First-principles data

With r2SCAN, we obtain for Au4Al3Sn in Pmm2, no. 25 an average atomic basin volume of gold from Bader analysis of 25.5 Å3, an average atomic basin volume of aluminum from Bader analysis of 8.5 Å3 and an average atomic basin volume of tin from Bader analysis of 18.1 Å3.
With r2SCAN, we obtain for ordered NaIn0.75Ga0.25S2 in R-3m, no. 166 an average atomic basin volume of sodium from Bader analysis of 9.2 Å3, an average atomic basin volume of indium from Bader analysis of 14.8 Å3, an average atomic basin volume of gallium from Bader analysis of 11.1 Å3 and an average atomic basin volume of sulfur from Bader analysis of 29.2 Å3.
With r2SCAN+rVV10, we obtain for CsCuZrBr6 in C2, no. 5 an average atomic basin volume of cesium from Bader analysis of 40.0 Å3, an average atomic basin volume of copper from Bader analysis of 14.8 Å3, an average atomic basin volume of zirconium from Bader analysis of 12.9 Å3 and an average atomic basin volume of bromine from Bader analysis of 38.2 Å3.
Calculations on LaY5Ag6 in Cmmm, no. 65 with r2SCAN yield an average atomic basin volume of lanthanum from Bader analysis of 23.9 Å3, an average atomic basin volume of yttrium from Bader analysis of 17.4 Å3 and an average atomic basin volume of silver from Bader analysis of 30.4 Å3.
Calculations on RbKCdBr4 in P2_1/m, no. 11 with r2SCAN+rVV10 yield an average atomic basin volume of rubidium from Bader analysis of 29.4 Å3, an average atomic basin volume of potassium from Bader analysis of 22.3 Å3, an average atomic basin volume of cadmium from Bader analysis of 20.5 Å3 and an average atomic basin volume of bromine from Bader analysis of 43.6 Å3.
With r2SCAN+rVV10, we obtain for ordered Rb0.25K0.5Na0.25I in P2/m, no. 10 an average atomic basin volume of rubidium from Bader analysis of 28.6 Å3, an average atomic basin volume of potassium from Bader analysis of 23.0 Å3, an average atomic basin volume of sodium from Bader analysis of 11.5 Å3 and an average atomic basin volume of iodine from Bader analysis of 62.3 Å3.
With r2SCAN+rVV10, we obtain for BaLuAgSe2S in Cmcm, no. 63 an average atomic basin volume of silver from Bader analysis of 19.2 Å3, an average atomic basin volume of barium from Bader analysis of 26.1 Å3, an average atomic basin volume of lutetium from Bader analysis of 14.5 Å3, an average atomic basin volume of selenium from Bader analysis of 32.2 Å3 and an average atomic basin volume of sulfur from Bader analysis of 25.5 Å3.
With r2SCAN, we obtain for Ca2Pt4AuSi3 in P-4m2, no. 115 an average atomic basin volume of calcium from Bader analysis of 12.9 Å3, an average atomic basin volume of platinum from Bader analysis of 24.3 Å3, an average atomic basin volume of gold from Bader analysis of 20.7 Å3 and an average atomic basin volume of silicon from Bader analysis of 12.6 Å3.
With r2SCAN, we obtain for CaMgAg4Al2 in R-3m an average atomic basin volume of calcium from Bader analysis of 13.8 Å3, an average atomic basin volume of magnesium from Bader analysis of 5.7 Å3, an average atomic basin volume of silver from Bader analysis of 25.5 Å3 and an average atomic basin volume of aluminum from Bader analysis of 15.3 Å3.
Calculations on RhAu4 in I4/m with r2SCAN yield an average atomic basin volume of rhodium from Bader analysis of 15.2 Å3 and an average atomic basin volume of gold from Bader analysis of 17.1 Å3.
Calculations on Th6TcPb2 in P-62m, no. 189 with r2SCAN yield an average atomic basin volume of thorium from Bader analysis of 29.1 Å3, an average atomic basin volume of technetium from Bader analysis of 25.8 Å3 and an average atomic basin volume of lead from Bader analysis of 34.0 Å3.
Calculations on HfTiAuIn in P4mm, no. 99 with r2SCAN yield an average atomic basin volume of hafnium from Bader analysis of 16.4 Å3, an average atomic basin volume of titanium from Bader analysis of 12.3 Å3, an average atomic basin volume of gold from Bader analysis of 23.5 Å3 and an average atomic basin volume of indium from Bader analysis of 24.4 Å3.
With r2SCAN, we obtain for Mg2Au3Al in Cmmm, no. 65 an average atomic basin volume of magnesium from Bader analysis of 5.7 Å3, an average atomic basin volume of gold from Bader analysis of 27.8 Å3 and an average atomic basin volume of aluminum from Bader analysis of 7.3 Å3.
Calculations on Sr6ZnOs2O12 in C2/m with r2SCAN yield an average atomic basin volume of strontium from Bader analysis of 16.6 Å3, an average atomic basin volume of zinc from Bader analysis of 8.1 Å3, an average atomic basin volume of osmium from Bader analysis of 10.3 Å3 and an average atomic basin volume of oxygen from Bader analysis of 13.8 Å3.
Calculations on V3CrRu4 in Pmmm with r2SCAN yield an average atomic basin volume of vanadium from Bader analysis of 9.2 Å3, an average atomic basin volume of chromium from Bader analysis of 10.1 Å3 and an average atomic basin volume of ruthenium from Bader analysis of 17.4 Å3.
With r2SCAN, we obtain for Nb4AuC2As in P-6m2, no. 187 an average atomic basin volume of niobium from Bader analysis of 12.7 Å3, an average atomic basin volume of gold from Bader analysis of 23.7 Å3, an average atomic basin volume of carbon from Bader analysis of 11.7 Å3 and an average atomic basin volume of arsenic from Bader analysis of 19.7 Å3.
Calculations on ZnTi(BO3)2 in P2_1/c, no. 14 with r2SCAN yield an average atomic basin volume of zinc from Bader analysis of 8.8 Å3, an average atomic basin volume of titanium from Bader analysis of 6.8 Å3, an average atomic basin volume of boron from Bader analysis of 1.4 Å3 and an average atomic basin volume of oxygen from Bader analysis of 12.6 Å3.
With r2SCAN, we obtain for Cr3Se8 in R-3, no. 148 an average atomic basin volume of chromium from Bader analysis of 10.9 Å3 and an average atomic basin volume of selenium from Bader analysis of 24.7 Å3.
With r2SCAN, we obtain for Zr4FeAl in P4/mcc, no. 124 an average atomic basin volume of zirconium from Bader analysis of 19.5 Å3, an average atomic basin volume of iron from Bader analysis of 20.4 Å3 and an average atomic basin volume of aluminum from Bader analysis of 22.6 Å3.
With r2SCAN, we obtain for LaFeBC in P4/nmm, no. 129 an average atomic basin volume of lanthanum from Bader analysis of 19.6 Å3, an average atomic basin volume of iron from Bader analysis of 13.2 Å3, an average atomic basin volume of boron from Bader analysis of 8.8 Å3 and an average atomic basin volume of carbon from Bader analysis of 16.7 Å3.
Calculations on TaMnAl in Imma with r2SCAN yield an average atomic basin volume of tantalum from Bader analysis of 17.9 Å3, an average atomic basin volume of manganese from Bader analysis of 17.4 Å3 and an average atomic basin volume of aluminum from Bader analysis of 9.6 Å3.
Calculations on Cu3HfS4 in Amm2, no. 38 with r2SCAN yield an average atomic basin volume of copper from Bader analysis of 13.1 Å3, an average atomic basin volume of hafnium from Bader analysis of 12.3 Å3 and an average atomic basin volume of sulfur from Bader analysis of 22.9 Å3.
Calculations on C30H26N8NiO4S6 in P-1, no. 2 with r2SCAN+rVV10 yield an average atomic basin volume of nickel from Bader analysis of 13.2 Å3, an average atomic basin volume of carbon from Bader analysis of 9.9 Å3, an average atomic basin volume of oxygen from Bader analysis of 16.4 Å3, an average atomic basin volume of nitrogen from Bader analysis of 12.7 Å3, an average atomic basin volume of hydrogen from Bader analysis of 5.9 Å3 and an average atomic basin volume of sulfur from Bader analysis of 25.9 Å3.
Calculations on Rb4PoO4 in P-1, no. 2 with r2SCAN yield an average atomic basin volume of rubidium from Bader analysis of 27.2 Å3, an average atomic basin volume of polonium from Bader analysis of 24.2 Å3 and an average atomic basin volume of oxygen from Bader analysis of 19.1 Å3.